DFT results

| Formula | Space group | Case | Theory | Remark | Result |
|---|---|---|---|---|---|
| ZrCl₄ adsorbed on TiN(111) terminated by a complete O layer on the sites of the next N layer | - | 1.08 intact molecules per nm² | rev-vdW-DF2 | not checked against measurements; an idealized termination; at best metastable, as a reacted form is lower in r2SCAN+rVV10 | adsorption energy, negative when adsorption is favourable -0.40 eV |
| aqueous [Mn(C₆H₄N₃)(H₂O)₅]⁺ ion | - | octahedral, sextet, ligand bound by 1 ring N; ligand, in any protonation state: benzotriazole | B3LYP-D4/C-PCM with no outer waters | a structure keeps a stray imaginary mode | largest harmonic vibrational wave number ν̃ 3831 1/cm |
| layered hexagonal (held flat) GaN with Sc on 33.3% of the cation sites | - | clamped to the wurtzite phase's (0001) plane at -2% biaxial strain, one quasi-random Ga32Sc16N48 cell | DFT (PBEsol) | not checked against measurements | total energy relative to the wurtzite-structure film 425.1 meV per formula unit |
| cubic TaC | Fm3̄m, No. 225 | Pt hopping between interstitial positions | r2SCAN meta-GGA | not checked against measurements | Em (3D) 2.70 eV; transition-state solution energy of Pt, highest saddle, vs. elemental bulk Pt 11.43 eV; energy of the true interstitial relative to the lowest-energy configuration, in which it occupies a host site 0.78 eV; migration barrier for purely interstitial diffusion, without occupying a host lattice site 1.93 eV |
| gaseous Hf(NMe2)(OMe)⁺ | - | doublet, cation of: (dimethylamido)(methoxo)hafnium | ωB97X-D3(BJ) | - | Hf-N internuclear distance 1.953 Å; Hf-O internuclear distance 1.842 Å; angle N-Hf-O 108 deg |
| OH-terminated amorphous SiO₂ (4.1 OH nm⁻²) | - | reaction Ru(tmm)(CO)3 → Ru(tmm)(CO)2* + CO (Ru(tmm)(CO)3 = tricarbonyl(trimethylenemethane)ruthenium) at a full inhibitor layer of trimethoxy(phenyl)silane (bound by SiPh(OMe)3 + H* → SiC8H11O2* + CH4O; 2.1 per nm²), less one molecule per cell,, surface cell area 1.45 nm², p = 10 Pa | transition-state theory on ωB97M-V//r2SCAN+rVV10 | not checked against measurements; an unconfirmed saddle; one patch of a glass that a learned potential made; the reference layer relaxed to a lower form; the slab has a lower form; with estimated vibrations | log10 of the rate constant from the adsorbed state in s⁻¹ at 250 °C -3.7 |
| the (21-34) twin boundary in hcp Zr | - | - | r2SCAN + Landauer transport | this method missed its lab check; may depend on the cell's size | RA 2.56 fΩ m²; mean electron reflectance 57.5 %; ballistic Landauer conductance per unit area 0.2252 ×10¹⁵ S/m² |
| non-crystalline In-Ga oxide of metal composition In:Ga = 1:1 | - | O atom (bonded to 1 In and 2 Ga; 2.90 Å from the defect) at an O vacancy (charge 0; the missing O was bonded to 1 In and 2 Ga; nearest metals Ga at 1.5 Å, Ga at 1.6 Å, In at 2.3 Å, In at 3.5 Å and Ga at 3.6 Å) | r2SCAN meta-GGA | such values missed their lab check; a learned potential made the glass; includes a lasting rearrangement of the glass | ¹⁷O C_Q 4.86 MHz; quadrupolar asymmetry 0.75 |
| Ti_Al substitution at the Σ5 (310)[001] STGB in Cu3Au-type Al₃Sc | - | 0.95 solutes per nm² of boundary | LDA + Landauer transport | the same calculation in r2SCAN missed its lab check on pure metals' clean boundaries; what a magnetic solute adds depends strongly on the functional; the functionals differ on the solute's moment; may not be converged; its magnetic state is unsure | specific resistance, ↑ spin channel only 3.76 fΩ m²; specific resistance of the spin-down channel 3.76 fΩ m² |
| fluorinated silica glass (SiOF) at 7 at.% F (simulated as Si₃₆F₈O₆₈) | - | reaction Si-O + HF → Si-F + H-O of one molecule with one Si-O bond, for one 1.63 Å Si–O bond chosen for its low-energy transition state, attacked Si coordinated by 4 O, leaving O by 2 Si, Si–O–Si angle 132° | rev-vdW-DF2 on r2SCAN+rVV10 geometries | not checked against measurements; the glass is a bond-switching model | energy of the pre-reaction complex relative to the gas-phase molecule and the bare glass -0.44 eV |
| amorphous HfO₂ slab (OH density 6.7 nm⁻²) after MoCl₅ → MoCl₄(ads) + Cl(ads) | - | reaction MoCl4* + H2 → MoHCl3* + HCl, slab cell with a surface area of 1.19 nm² | HSE06-D3(BJ)//r2SCAN+rVV10 | not checked against measurements; one patch of a glass that a learned potential made | barrier height measured from the adsorbed state 1.18 eV; ETS relative to the separated reactants 1.12 eV; reaction energy before product desorption, relative to the separated reactants 0.81 eV; ΔE_rxn (separated reactants → separated products) 1.29 eV; overall reaction energy, separated reactants to separated products (annealed surface) 1.04 eV; product desorption energy 0.47 eV |
| dissociation of WF₃Cl₂ into WF₂Cl₂ and F in the gas phase | - | - | B2GP-PLYP-D3(BJ)//ωB97X-D3(BJ) | not checked against measurements | ΔE_diss(0 K) 4.84 eV |